Computed values

clean Cu(111) surface, reaction [C4H9S]* + HfCp(NMe2)3 → NMe2* + [C4H9S]Hf(C5H5)(NMe2)2* (HfCp(NMe2)3 = (cyclopentadienyl)tris(dimethylamido)hafnium) at a full inhibitor layer of diethyl sulfide (bound by Et2S → C4H9S* + ½ H2; 2.7 per nm²), less one molecule per cell,, 1.48 nm² supercell / r²SCAN+rVV10 (remark: an unconfirmed saddle) / reacting Hf-S distance at the transition state: 2.71 Å / reacting Hf-N distance at the transition state: 3.70 Å / reacting N-Cu distance at the transition state: 1.96 Å